Calculated properties

* VZrO4 [Cmmm, No. 65]: r²SCAN+U distance to the next valence band of its spin 0.00 eV
* VMg3Cs2F12 [C2/m, No. 12]: r²SCAN+U distance to the next valence band of its spin 0.87 eV, distance to the valence top of the other spin 0.88 eV